DFT results

With DFT (r2SCAN), we obtain for CeIrIn5 (space group P4/mmm) a total DOS at the Fermi energy calculated with SOC of 0.49 per eV per atom.
With r2SCAN+rVV10, we obtain for AuSn3Sb2 (space group Immm) an average atomic basin volume of gold from Bader analysis of 25.7 Å^3, an average atomic basin volume of tin from Bader analysis of 23.6 Å^3 and an average atomic basin volume of antimony from Bader analysis of 28.7 Å^3.
With DFT (r2SCAN), we obtain for Tm4(Te4O10)(SO4)4 (space group P-1, No. 2) a formation energy of -2.13 eV per atom.
With DFT (r2SCAN), we obtain for intermetallic TiPt5 (space group Cmmm, No. 65) an absorption cross section per unit volume of a small sphere in water from 400 to 700 nm of 8.6 μm²/μm³ and an absorption cross section per unit volume of a small sphere in water from 700 to 1350 nm of 3.5 μm²/μm³.
Calculations on the zirconium titanium nitride Zr5TiN6 (space group C2/m, No. 12) with DFT (r2SCAN) yield an interband part of Im ε(ω) at a photon energy of 0.5 eV of 19, an interband part of Im ε(ω) at a photon energy of 0.75 eV of 6.5, an interband part of Im ε(ω) at a photon energy of 1 eV of 3.5, an interband part of Im ε(ω) at a photon energy of 1.25 eV of 2.3, an interband part of Im ε(ω) at a photon energy of 1.5 eV of 2.0 and an interband part of Im ε(ω) at a photon energy of 2 eV of 1.8.
With DFT (r2SCAN), we obtain for intermetallic Sr3Pd2Zn4 (space group C2/m, No. 12) a hyperbolic spectral bandwidth Δ(ħω) of 0.00 eV and an average interband ε₂ between 800 and 2500 nm of 25.
Calculations on intermetallic NiPdZn2 (space group P4/mmm, No. 123) with DFT (r2SCAN) yield an interband part of Im ε(ω) at a photon energy of 3 eV of 9.0 and an interband part of Im ε(ω) at a photon energy of 5 eV of 6.7.
With DFT (r2SCAN), we obtain for the lanthanum nickel gold germanide LaNiAuGe2 (space group P4/nmm, No. 129) a N_5d(EF) of La in states/(eV·La atom) of 0.41, a N_4f(EF) of La in states/(eV·La atom) of 0.085, a N_3d(EF) of Ni in states/(eV·Ni atom) of 0.42, a N_5d(EF) of Au in states/(eV·Au atom) of 0.10, a N_4s(EF) of Ge in states/(eV·Ge atom) of 0.046 and a N_4p(EF) of Ge in states/(eV·Ge atom) of 0.29.
Calculations on the barium manganese selenide BaMn4Se8 (space group R-3m, No. 166) with hybrid DFT (HSE06) yield a calculated electronic band gap of 0.00 eV.
With r2SCAN+rVV10, we obtain for the rubidium lead magnesium chloride Rb3PbMg2Cl9 (space group P-3m1, No. 164) an E_hull of 37 meV per atom, a cohesive energy per atom of 3.51 eV per atom, a ρ of 3.31 g cm⁻³ and an E_form (SOC) of -2.088 eV per atom.
Calculations on the iron indium fluoride FeInF6 (space group R-3, No. 148) with r2SCAN+U shifted to the HSE06 gap yield a photon energy hν at the 1 per micron onset of direct absorption of 5.41 eV, a calculated absorption edge offset above Eg of 0.27 eV, a photon energy hν at the 10 per micron onset of direct absorption of 6.18 eV, a coefficient of direct absorption for 589 nm light of 0.00 per μm and an ideal solar cell efficiency η (thickness L = 0.5 μm, direct absorption) of 0.0 %.
Calculations on C13H8CuN4O6 (space group P-1) with r2SCAN+rVV10 yield a copper 3d occupation number per atom of 9.2, a centre of gravity of the occupied Cu 3d states with respect to the top of the valence band of -2.50 eV, a carbon 2p occupation number per atom of 2.4, a centre of gravity of the occupied C 2p states with respect to the top of the valence band of -6.17 eV, an oxygen 2p occupation number per atom of 4.7 and a centre of gravity of the occupied O 2p states with respect to the top of the valence band of -4.18 eV.
With DFT (r2SCAN), we obtain for intermetallic SrMg2Al (space group Cmcm, No. 63) a formation energy of -0.14 eV per atom.
With r2SCAN+rVV10, we obtain for KNbOBr4 (space group C2, No. 5) an average QTAIM charge of K of 0.84 e, an average QTAIM charge of Nb of 2.43 e, an average QTAIM charge of O of -1.05 e and an average QTAIM charge of Br of -0.56 e.
With DFT (r2SCAN), we obtain for intermetallic MnFe3 (space group Pm-3n, No. 223) a CIELAB lightness L* of 80, a CIELAB red-green coordinate a* of 5, a CIE 1976 b* coordinate of 1 and a chroma in the CIE L*a*b* colour space of 5.
Calculations on the thallium lead uranium selenide Tl2Pb2USe6 (space group C2/m, No. 12) with r2SCAN+rVV10 yield an energy separation ΔE to the next valence band of 0.01 eV.
Calculations on BaSrCeCrO6 (space group P1, No. 1) with r2SCAN+U yield a formation energy of -3.01 eV per atom.
Calculations on the magnesium nickel cobalt oxide MgNiCo5O12 (space group P1, No. 1) with r2SCAN+U+rVV10 yield a G of 57.0 GPa, a Young's modulus (Y) of 144 GPa, a Poisson ratio (ν) of 0.26, a ρ of 5.10 g cm⁻³, an incompressibility K of 73.2 GPa and an A^U of 5.9.
With r2SCAN+U, we obtain for the cerium niobium chloride CeNb6Cl18 (space group R-3, No. 148) an average QTAIM charge of Ce of 2.11 e, an average QTAIM charge of Nb of 1.46 e and an average QTAIM charge of Cl of -0.60 e.
Calculations on the copper cobalt zirconium oxide Cu3Co4ZrO12 (space group Im-3, No. 204) with r2SCAN+U yield a bulk modulus K of 248 GPa.
With DFT (r2SCAN), we obtain for Co2ZnGe (space group P4/mmm) a formation energy of 0.00 eV per atom.
With DFT (r2SCAN), we obtain for intermetallic ScNi2Ga2 (space group I4/mmm, No. 139) a N_3d(EF) of Sc in states/(eV·Sc atom) of 0.93, a N_3d(EF) of Ni in states/(eV·Ni atom) of 0.51, a N_4s(EF) of Ga in states/(eV·Ga atom) of 0.032 and a N_4p(EF) of Ga in states/(eV·Ga atom) of 0.46.
Calculations on the cesium copper fluoride CsCuF5 (space group Immm, No. 71) with DFT (r2SCAN) yield a cesium 5p occupation number per atom of 6.0, a centre of gravity of the occupied Cs 5p states with respect to the top of the valence band of -4.06 eV, a copper 3d occupation number per atom of 8.6, a centre of gravity of the occupied Cu 3d states with respect to the top of the valence band of -3.99 eV, a fluorine 2p occupation number per atom of 5.5 and a centre of gravity of the occupied F 2p states with respect to the top of the valence band of -1.78 eV.
With DFT (r2SCAN), we obtain for intermetallic RhIr5 (space group Cmmm, No. 65) a plasma frequency of 9.00 eV, a √⟨v_F²⟩ of 6.93 ×10⁵ m/s, a figure of merit ρ0λ of 4.51 ×10⁻¹⁶ Ω m², a minimum unscreened plasma frequency of 8.50 eV, a plasma frequency along the direction where it is highest of 9.47 eV and a best-axis ρλ of 4.19 ×10⁻¹⁶ Ω m².
With r2SCAN+U+rVV10, we obtain for the rubidium titanium chloride RbTi2Cl6 (space group C2/m, No. 12) a me* of 5.30 mₑ.
With DFT (r2SCAN), we obtain for intermetallic Mg6Ir7Al16 (space group Fm-3m, No. 225) a minimum iridium–aluminum bond distance d_min of 2.50 Å and a minimum magnesium–aluminum bond distance d_min of 2.94 Å.
Calculations on Li(H2SO4)3(HSO4) (space group P1, No. 1) with r2SCAN+rVV10 yield a me* of 0.58 mₑ.
With DFT (r2SCAN), we obtain for intermetallic Li9Al4 (space group C2/m, No. 12) an average atomic basin volume of lithium from Bader analysis of 4.0 Å^3 and an average atomic basin volume of aluminum from Bader analysis of 45.3 Å^3.
With DFT (r2SCAN), we obtain for the chromium rhodium arsenide Cr3RhAs4 (space group P2/m, No. 10) a volume dependence of the magnetic moment, ∂ln m/∂ln V of 0.88 and an incompressibility K of 115 GPa.
Calculations on FePd5Cu4 (space group P4/mmm) with DFT (r2SCAN) yield a real permittivity ε′ at 633 nm of -11 and an Im(ε) at 633 nm of 21.
With DFT (r2SCAN), we obtain for the hafnium iron silicide HfFeSi (space group P-62m, No. 189) a formation energy of -0.67 eV per atom.
Calculations on Na2InCrS4 (space group P2/m) with hybrid DFT (HSE06) yield a calculated electronic band gap of 2.48 eV.